Simulation summary

LAK run on interstitial H in a stack of amorphous Ta2O5 between TiN(001) electrodes with 5.2 extra O per nm², 3.3 Å deep in the electrode from interface 1, areal density 8.6×10¹³ cm⁻² (remark: one site in one model) finished: Bader charge on H = -0.42 e